Computed values

LAK + Landauer transport gives Mg at the Σ13 (510)[001] symmetric tilt grain boundary in fcc Cu (substituting for Cu, 1.02 solute atoms per nm²) (remark: the same calculation in r2SCAN missed its lab check on pure metals' clean boundaries; may not be converged) a RA_doped − RA_clean of 0.004 fΩ m², a RA product of 0.120 fΩ m², an average probability of electron reflection of 11.9 % and a G/A (Landauer) of 0.9922 ×10¹⁵ S/m².
HISS predicts that H_i–V_O in baddeleyite-type HfO2 (O site with 3 Hf ligands, mean bond length 2.08 Å, net spin moment 0 μB when the charge is +3 and 1 μB when it is +2) (remark: one charge is never the lowest (negative U); the pair isn't bound at some charges; this method missed its lab check) has a (+3/+2) triple donor level above the valence band of 4.14 eV and a (+3/+2) triple donor level below the conduction band of 2.44 eV.
r²SCAN gives interstitial Sn in NbN (space group P-6m2) (remark: not checked against measurements; it pushes an atom of N off its site) a solution energy of Sn relative to bulk Sn of 14.04 eV.
B3LYP-D4/C-PCM predicts that the fourth transition state in the aqueous cleavage of the Ge-N bond of GeF3-NH2 (a cluster model of the oxidised surface of a nitride of Ge) by water (3 further explicit waters, in pure water, associative path; at this point: Ge-O forms) has a Ge-N bond distance (bond to the leaving group) of 1.994 Å, an imaginary-mode frequency νi (magnitude) of 88 cm⁻¹, a r(Ge–O, forming) of 3.159 Å and an angle between the incoming and leaving groups at the reaction center of 91 °.
rev-vdW-DF2//r²SCAN+rVV10 predicts that amorphous Si2N2O with 1.7 NH2, 3.4 OH and 3.4 NH per nm², after adsorbing 5.1 HF per nm² (surface area of 1.18 nm² per cell) (remark: a rebuilt layer, which a real surface needn't reach; one patch of a glass that a learned potential made; the starting surface has a lower form) has a shift of the vacuum level from the unmodified surface, relative to the potential deep in the slab of 0.09 eV.
rev-vdW-DF2 gives SiH2CH3 on Ni/Si-terminated NiSi(111) + 1.9 Me-amd/nm² precoverage (1.54 nm² cell, Me-amd: N,N'-dimethylacetamidinate) (remark: this method missed its lab check on clean surfaces; the layer rearranges into a higher form than its reference, and a lower one may exist; the search may have missed a lower arrangement of the layer; the clean surface's cell may differ in width) an E_ads − E_ads(clean surface), positive if weaker of 0.17 eV.
r²SCAN gives SiGe (F-43m) with Be on 3.12% of the Ge sites (7.3×10²⁰ cm⁻³) (ordered alloy, periodic array of neutral dopants, at the undoped r2SCAN lattice, no spin-orbit coupling) (remark: the same calculation in HSE06 missed its lab check) a calculated band-gap change ΔEg for jellium hole doping of the pure host to the same carrier concentration of 0.032 eV, a hole optical effective mass (undoped host, same hole concentration, jellium background) of 0.349 m_0 and a bare plasma frequency ωp of the pristine host at equal hole density in a uniform neutralising background of 2.41 eV.
HISS predicts that Li_Ga–B_Ga in GaN (total spin moment of 1 μB in the +1 charge state and 0 μB in the 0 charge state, with a metastable structure in the 0 charge state) (remark: the same atoms are lower as another defect; from an extrapolated curve; such barriers missed their lab check, and real ones can be far lower) has a classical hole-capture energy barrier from the crossing of the configuration-coordinate curves, initial charge 0 of 0.12 eV.
LAK on r²SCAN geometries predicts that a Ga atom (bonded to 4 O; 4.00 Å from the defect) at interstitial H (charge +1; as a hydroxyl; nearest metals Ga at 2.3 Å, Ga at 2.3 Å, Ga at 2.5 Å, Ga at 2.5 Å and Ga at 3.1 Å) in amorphous Ga2O3 (remark: such values missed their lab check; a learned potential made the glass; the sign means little, as η is near 1) has a quadrupole interaction constant C_Q of the ⁷¹Ga nucleus of -13.8 MHz.
r²SCAN-D4/SMD//B3LYP-D4 predicts that the aqueous cleavage of the Ge-N bond of GeF3-NHGe(OH)3 (a cluster model of the oxidised surface of a nitride of Ge) by HF with H3O⁺ (3 further explicit waters, etchant at 1 mol/L, its parts already together, an alternative to the lowest path found, associative path) (remark: this method missed its lab check; rough, as a constrained structure stands in for a saddle) has a largest free energy barrier at 25 °C measured from the reactants or any preceding minimum of 47.2 kJ/mol.
RPBE//r²SCAN+rVV10 gives the reaction Zr(NMe2)4 → Zr(NMe2)3* + NMe2* (dissociative adsorption) on clean Ge(100)-p(2×2) with buckled dimers (A = 1.28 nm² per surface cell) (remark: not checked against measurements) a binding energy before reaction (negative if bound) of -0.16 eV, a reaction energy from separated reactants to product of 0.33 eV and an energy of reaction from isolated reactants to product, at the best site identified of 0.19 eV.
PBEsol ΔSCF on r²SCAN+rVV10 geometries predicts that an O atom (in C6MoO5; bonded to C, and to Ti of the surface) of reacted Mo(CO)6 (split into C6MoO5 (on Si and Ti) and O (on Si and Ti)) on bare TiSi2 (001) substrate (C54 phase) (adsorbate coverage of 0.64 per nm²) (remark: its lab check passed, but had no case like this; the thin slab distorts; the surface is metastable, as it has a lower form; other products may be lower) has an EB(O 1s) (EF = 0, calibrated to one experimental line) of 533.16 eV.
DD-PBE0 on r²SCAN geometries predicts that one excess Ge atom in amorphous Si-rich silicon nitride (SiN) hydrogenated to 13 at.% H (net charge +1, Fermi energy at midgap, cell average over ground-state sites) (remark: not checked against measurements; the glass is a bond-switching model; an electronic state is unsure) has a solution energy relative to a free Ge atom of -1.30 eV.
PBEsol on HSE06 geometries gives N_O–N_O in A-La2O3 (charge +2, spin 1, on the O site with 6 La at a mean 2.73 Å and the O site with 4 La at a mean 2.39 Å, about Cs symmetry) (remark: such values missed their lab check; not corrected for spin contamination; values under 150 MHz may be the supercell's) an axial ZFS DSS from the spin-spin interaction alone of 15229 MHz and a magnitude of the zero-field splitting parameter E (spin-spin contribution only) of 51 MHz.
RPBE//rev-vdW-DF2 gives CH2N(CH2)CH2CH2N adsorbed on the Al-terminated Ni2Al3(10-11) surface (remark: the same calculation in rev-vdW-DF2 missed its lab check) a formation energy referenced to gas-phase CH4, NH3 and H2 of 4.11 eV.
RPBE ΔSCF on r²SCAN+rVV10 geometries predicts that an N atom (in C6H18HfN3; bonded to 2 C and Hf, and to Pt of the surface) of the adsorbed product of the step Hf(NMe2)4 → Hf(NMe2)3* + NMe2* on bare Pt(111) (coverage 0.94 per nm²) (remark: not checked against measurements; the program warned about the relaxation's electronic state; the product may have lower forms) has a work-function-corrected N 1s BE shift (adsorbate-free surface Φ added) relative to N bonded to 2 C and Hf in gas-phase TDMAHf of 0.99 eV.